{"compound": "Nb2VCN2", "space_group": "P-6m2", "method": "WC", "calculated band gap [eV]": 0.0}
{"compound": "HfNiGe", "space_group": "#216", "method": "vdW-DF-cx", "volume [Å³ per atom]": 16}